Computed values

formula	case	method	calculated direct gap E<sub>g</sub>,dir [eV]
HfZrSe4	sheet, +1.6% biaxial strain in its plane	GGA-PBEsol	0.584